| crystal | symmetry | theory | remark | ΔE_mix vs. Ima2 Ca₂Ga₂O₅ and Ima2 Ca₂Al₂O₅ [meV atom⁻¹] |
|---|---|---|---|---|
| Ca4AlGa3O10 | C2 | N12-SX | doubtful: it includes the strain energy of another functional's geometry | -7.018 |